Cd3ZnS4 in R3m by r2SCAN → formation energy -0.84 eV/atom
Ba2SrIn2As2P2 in Cm by SOGGA → formation energy -0.80 eV/atom
Ac2YTl3Te6 in C2/m by HSE06 → formation energy -1.30 eV/atom
CaLaPdCu in F-43m by r²SCAN-L → formation energy -0.43 eV/atom
Sr2LuBiO6 in Fm-3m by r2SCAN → formation energy -2.60 eV/atom
CdPb3S3Se in Pmmm by r2SCAN → formation energy -0.66 eV/atom
BaYB2O6 in R-3 by PBEsol → formation energy -2.77 eV/atom
YNi4Al in Cmmm by GAM → formation energy -0.35 eV/atom
ScGaAlN3 in Imm2 by r2SCAN → formation energy -1.22 eV/atom
Al4BAs5 in R3m by optB88-vdW → formation energy -0.34 eV/atom
RuPdGaAl in F-43m by PBEsol → formation energy -0.63 eV/atom
TaMoRu3Pt3 in P-6m2 by r²SCAN+D3(BJ) → formation energy -0.38 eV/atom
Mg3Rh2Ir in Cmmm by r2SCAN → formation energy -0.41 eV/atom
AuCuIn2S4 in I-4 by PET-OMAD-S (machine-learned potential) → formation energy -0.39 eV/atom
TaW4Ti in Cmm2 by MACE-MPA-0 (machine-learned potential) → formation energy -0.02 eV/atom
Al5AsSb4 in R3m by mBEEF (remark: doubtful: it includes the strain energy of another functional's geometry) → formation energy -0.34 eV/atom
CsK2Br3 in Immm by rev-vdW-DF2 → formation energy -2.00 eV/atom
Hf2RuAl3 in R-3m by rev-vdW-DF2 → formation energy -0.59 eV/atom
ZrAuGa2 in P4/mmm by HSE06 → formation energy -0.58 eV/atom
MoW2N3 in R32 by AM05 → formation energy -0.29 eV/atom
CsRb2InBr2Cl2 in P2/m by PET-OMat-S (machine-learned potential) → formation energy -1.69 eV/atom
LaTiPt2Al in I-4m2 by PBEsol+SOC (remark: doubtful: it includes the strain energy of another functional's geometry) → formation energy -0.97 eV/atom
ordered CaZn2Si1.5Ge0.5 in Amm2 by r2SCAN → formation energy -0.34 eV/atom
CdIn2SnO6 in R-3 by PBEsol → formation energy -1.52 eV/atom
BaPt2As2 in I4/mmm by SCAN+rVV10 (remark: doubtful: it includes the strain energy of another functional's geometry) → formation energy -0.91 eV/atom
AgSCO3F3 in R-3 by HSE06+D3(BJ) → formation energy -1.31 eV/atom
defect chalcopyrite CdAl2Te4 by HSE06 (remark: doubtful: it includes the strain energy of another functional's geometry) → formation energy -0.60 eV/atom
ScAuF4 in P4/mmm by PBEsol → formation energy -2.54 eV/atom
NbPt2S6 in C2/m by r²SCAN+rVV10 → formation energy -0.67 eV/atom
ordered Mg0.5Cd0.5S in R3m by r2SCAN → formation energy -1.22 eV/atom
LaRhGe in P-6m2 by PBEsol → formation energy -0.84 eV/atom
SrPd2Zn in R-3m by PBEsol → formation energy -0.55 eV/atom